Calculated properties

Compound & Space group & Functional & Result \\
\hline
tetragonal Sn₂TaTi₅ & P4̄m2, no. 115 & r2SCAN & reflectance (λ = 450 nm) 50 %; reflectance (λ = 550 nm) 53 %; reflectance (λ = 633 nm) 56 %; reflectance (λ = 650 nm) 56 % \\
tetragonal AuPd₃Sr₂Si₄ & P4̄m2, no. 115 & r2SCAN & ε_2^inter(0.5 eV) 53; ε_2^inter(0.75 eV) 29; ε_2^inter(1 eV) 20; ε_2^inter(1.25 eV) 16; ε_2^inter(1.5 eV) 14; ε_2^inter(2 eV) 9.2 \\
rhombohedral Fe₃MnSi₄ & R3, no. 146 & r2SCAN & formation energy per atom -0.28 eV atom⁻¹ \\
Pb2ZrTiO6 & Cc & HSE06 & calculated band gap E_g 3.84 eV \\